Computed values

YPO (space group Pnma) by r²SCAN => Fermi-level DOS projected onto Y 4d orbitals (per eV per Y atom) 0.001, Fermi-level DOS projected onto P 3p orbitals (per eV per P atom) 0.003, Fermi-level DOS projected onto O 2p orbitals (per eV per O atom) 0.00
K2TiTeS2 (space group Cmcm) by r²SCAN+rVV10 => shear modulus G 14.9 GPa, Young's modulus E 37.8 GPa, Poisson's ratio ν 0.26, mass density 3.12 g/cm³, bulk modulus 25.3 GPa, universal elastic anisotropy index 0.76
Ag$_2$CuMnCl$_6$ (space group R3) by r²SCAN+U+rVV10 => NN Cu–Cl separation 2.21 angstrom, NN Mn–Cl separation 2.45 angstrom, NN Ag–Cl separation 2.49 angstrom
orthorhombic Y₂AuTe (space group Cmcm, orthorhombic) by r²SCAN+rVV10 => ρ × λ (worst axis) 96.0 ×10⁻¹⁶ Ω m²